Calculated properties

[SCAN+rVV10] AgScSe2 (No. 166): average volume per atom = 25.9 Å^3/atom
[AM05] YScC (No. 10), uniaxial strain ∥ [010]: +0.8%: average volume per atom = 19.9 Å^3/atom
[AM05] ZrPtGeSi (No. 31): average volume per atom = 16.4 Å^3/atom
[HISS] ScTiCu (No. 129): average volume per atom = 17.5 Å^3/atom